formula, space group, system, theory, harmonic average of the effective mass of holes over crystal directions [m_e]
Sn₂SSe₃, P2₁/m, "freestanding sheet, 1 monolayer", rev-vdW-DF2, 0.401